First-principles data

DFT-r2SCAN predicts that CsZr27Bi18N18 (P3m1, no. 156) has a formation energy of -1.18 eV per atom.

DFT-r2SCAN predicts that Ta2MnCo5B2 (P4/mbm, no. 127) has a formation energy of -0.39 eV per atom.

r²SCAN+U predicts that KLuCu3Ni3(P2O7)4 (P2, no. 3) has a formation energy of -2.21 eV per atom.

DFT-r2SCAN predicts that RbH6Si12C12O3I (P2_1/m, no. 11) has a formation energy of -0.68 eV per atom.

DFT-r2SCAN predicts that MoCoB4 (Pmma) has a formation energy of -0.17 eV per atom.

DFT-r2SCAN gives Sr5Pt6Ga6 (Im-3m, no. 229) a formation energy of -0.80 eV per atom.

DFT-r2SCAN predicts that GaTaNb4O12 (Cmmm) has a formation energy of -2.72 eV per atom.

DFT-r2SCAN gives La6Nd4Ir23 (P-3m1, no. 164) a formation energy of -0.70 eV per atom.

r²SCAN+rVV10 gives PdSbAs (P2_13, no. 198) a formation energy of -0.35 eV per atom.

DFT-r2SCAN gives SrCa2CdS4 (Cmmm, no. 65) a formation energy of -2.00 eV per atom.

DFT-r2SCAN predicts that CuBeAlO3 (R-3m) has a formation energy of -2.51 eV per atom.

r²SCAN+rVV10 predicts that Ca3BiI3 (I4132) has a formation energy of -1.60 eV per atom.

DFT-r2SCAN predicts that KBaZrSbO6 (P4/mmm, no. 123) has a formation energy of -2.70 eV per atom.

DFT-r2SCAN predicts that Zn7BeTeSe7 (P1, no. 1) has a formation energy of -0.81 eV per atom.

Measurements on ZnFe2O4 (cubic, Fd-3m) find a formation enthalpy of -1171 kJ/mol. r²SCAN+U gives ZnFe2O4 (R-3, no. 148) a formation energy of -1.66 eV per atom.

r²SCAN0 predicts that Al16Hf7GeO40 (Pmm2, no. 25) has a formation energy of -3.38 eV per atom.